- tetragonal Cu4As(110) (I4/m, no. 87), film thickness 4.1 Å: DFT (LDA) WF 4.65 eV
- monoclinic Mn2TiSe4(010) (Cm, no. 8), film thickness 8.7 Å: DFT-PBEsol WF 4.85 eV
- tetragonal HfIn2(001) (I4_1/amd, no. 141), film thickness 13.4 Å: DFT (r2SCAN) WF 3.90 eV
- MnIrCoAl (F-43m), (110) surface, 10.3 Å film: hybrid DFT (HSE06) (remark: doubtful) WF 4.60 eV
- CaPdBi, thin (110)-oriented layer, approximately 7 Å thick: DFT (LDA) WF 3.88 eV
- AgAuSn (F-43m), (110) surface, 6.8 Å film: r2SCAN+SOC WF 4.48 eV
- corundum-type V2O3 (R-3c), (11-20) surface, 4.8 Å film: DFT (r2SCAN) WF 4.03 eV; vs measured: V2O3 (R-3c): work function = 4.9 eV (photoemission spectroscopy)
- tetragonal Sc3Cu2Al(101) (P4/mmm, no. 123), film thickness 12.3 Å: WC WF 3.02 eV
- HfTaNb2S8, Se atom occupying a S lattice site (Se_S) (next to 2 Nb and 1 Ta) in a sheet, 1 out of 24: rMS-RPBEl WF 5.39 eV
- monoclinic Sc4FeTe(001) (C2/c, no. 15), film thickness 10.1 Å: optPBE-vdW WF 3.43 eV
- orthorhombic PtSi2(001) (Pnnm, no. 58), film thickness 12.5 Å: DFT (r2SCAN) WF 4.85 eV
- rhombohedral Ta2BSe2 (R-3m, no. 166), free-standing 2D crystal, number of layers: 3: rVV10 WF 5.31 eV
- Pd5Au7, thin (100)-oriented layer, film thickness ca. 13 Å, Miller–Bravais indices {10-12} in the hexagonal parent, Ag substitution at the outermost Au positions: DFT-PBEsol WF 5.06 eV
- TaPtS2Se2, Cl substituting for Se (next to 2 Pt and 1 Ta) in a sheet, 6.25% Cl: DFT-PBEsol WF 4.85 eV
- Ta3WMo2, thin (100)-oriented layer, ~9 Å thick, indexed on the ordered crystal's axes: hybrid DFT (HSE06) WF 4.86 eV
- SrAu2AgGe, (010) film, about 9 Å thick ({100} on the underlying tetragonal axes), with Sn for the outermost Ge: hybrid DFT (HSE06) WF 3.65 eV
- Au2Zn2Al, thin (010)-oriented layer, ~14 Å thick, indexed on the ordered crystal's axes, outermost Au replaced by Pd: WC (remark: doubtful: the cells may differ in a second way, such as a distortion that only some of them made, so their differences needn't come from the stated change) WF 4.38 eV
- Ti3VC3 (Cmcm), (001) surface, 6.5 Å film: DFT-PBEsol WF 4.17 eV
- monoclinic CoNiSi2(001) (P2_1, no. 4), film thickness 8.8 Å: DFT-PBEsol WF 4.77 eV
- MgZrAg, thin (110)-oriented layer, ~12 Å thick, indexed on the ordered crystal's axes, outermost Ag replaced by Zn: hybrid DFT (HSE06) WF 4.12 eV
- monoclinic Ni3Cu7(100) (C2/m, no. 12), film thickness 12.4 Å: DFT-PBEsol WF 4.48 eV
- Hf2Zr3N4 (P-3m1), (10-10) surface, 8.3 Å film: hybrid DFT (HSE06) WF 3.50 eV
- SrMgGe3 (Cmcm), (001) surface, 4.0 Å film: DFT (r2SCAN) WF 3.78 eV
- tetragonal LaGaAl3(100) (I4mm, no. 107), film thickness 4.3 Å: DFT (r2SCAN) WF 4.15 eV
- trigonal RuNi(11-20) (P3m1, no. 156), film thickness 7.9 Å: DFT-PBEsol WF 4.61 eV
- monoclinic Ba2Cu4Zn5(100) (C2/m, no. 12), film thickness 10.2 Å: rev-vdW-DF2 WF 2.67 eV
- orthorhombic FeIrCo4(110) (Pmmm, no. 47), film thickness 6.2 Å: HSEsol (remark: not the ground state; doubtful) WF 5.13 eV
- tetragonal CaLa2Zn(110) (P4mm, no. 99), film thickness 10.3 Å: rev-vdW-DF2 WF 2.92 eV
- YNiZn3 (P21/m), (001) surface, 13.0 Å film: DFT-PBEsol WF 3.46 eV
- tetragonal YbFe4Ge2(001) (P4_2/mnm, no. 136), film thickness 9.4 Å: DFT-PBEsol WF 4.25 eV
- ThC, thin (001)-oriented layer, approximately 8 Å thick: v2-sregTM WF 2.89 eV
- tetragonal Ta8Sn(110) (I4/mmm, no. 139), film thickness 13.9 Å: r2SCAN+SOC WF 4.93 eV